Calculated properties

| Crystal | Space group | Theory | E_f [eV atom⁻¹] |
|---|---|---|---|
| Ca2LaC2 | R-3m | r2SCAN+rVV10 | 0.29 |